First-principles data

compound  symmetry  system  method  remark  result
Fe2TiZn  P4/mmm  at the lattice parameters of TiFe2Cd  DFT (PBEsol)  doubtful  stiffness matrix element C12 63.92 GPa; stiffness matrix element C13 52.97 GPa; stiffness matrix element C33 48.80 GPa; stiffness matrix element C44 58.75 GPa; largest local spin magnetic moment μ_spin 1.810 Bohr magnetons; Hill-averaged Poisson ratio 0.267
AgCuIn2S4  Ama2  -  MACE-MPA-0 (machine-learned potential)  -  V/N 23 A^3/atom